First-principles data

| Compound | Symmetry | Case | Theory | Surface energy γ [J/m^2] |
|---|---|---|---|---|
| BaCaSi | Pnma | (001) surface | r2SCAN | 0.6 |